{"compound": "sinoite (Si₂N₂O)", "system": "-1.2% biaxial strain in the (010) plane", "method": "PET-OMAD-S+D3(BJ) (machine-learned potential)", "wavenumber of the lowest-lying optical phonon at the Brillouin zone centre (negative if imaginary) [cm⁻¹]": 235.5}
{"compound": "ruthenarsenite (RuAs)", "system": "-3% uniaxial strain along [001], other dimensions held", "method": "r²SCAN", "⟨dNN⟩ [Å]": 2.448, "shortest center-to-vertex distance in the As coordination polyhedron [Å]": 2.448, "longest As bond length in the first coordination shell [Å]": 2.537}
{"compound": "NaMgBO₃", "space_group": "C2/c, #15", "system": "+1% uniaxial strain along [100]", "method": "GGA-PBE", "me* [m_0]": 0.46}
{"compound": "Sn₂CSi₅", "space_group": "Cmm2, #35", "system": "at 4 GPa", "method": "GGA-PBEsol", "calculated energy band gap [eV]": 0.00}
{"compound": "ordered Ge₀.₂₅Si₀.₇₅O₂", "space_group": "Immm, #71", "method": "r2SCAN+D3(BJ)", "calculated energy band gap [eV]": 4.71}
{"compound": "SnZnSe2", "space_group": "R-3m", "method": "GGA-PBEsol", "mass density [g/cm^3]": 6.421, "⟨dNN⟩ [Å]": 2.747, "cell parameter a [Å]": 3.965, "c lattice constant [Å]": 19.50, "average nearest-neighbor distance at the 6-coordinate Sn site [Å]": 2.945}
{"compound": "ThB6", "space_group": "Pm-3m", "system": "+0.8% biaxial strain in the (001) plane", "method": "r²SCAN", "wavenumber of the lowest-lying optical phonon at the Brillouin zone centre (negative if imaginary) [cm⁻¹]": 171.5}
{"compound": "cristobalite-like GeSe₂", "space_group": "I4̄2d, #122", "system": "-0.8% uniaxial strain along [100]", "method": "GGA-PBEsol", "me* [m_0]": 0.53}